According to DFT (r2SCAN), Sr6GeSiN6 (R-3) (spin-unpolarized) has a cell volume per atom of 19 A^3/atom.